Calculated properties

| compound | symmetry | theory | result |
|---|---|---|---|
| Sc2Re3Os(10-12) surface | P63/mmc | r2SCAN | work function 3.92 eV |
| Y2HfN3 | C2/m | r2SCAN | surface energy of the lowest termination of the easiest face 1.31 J/m²; work function of the lowest termination of the easiest face 1.58 eV |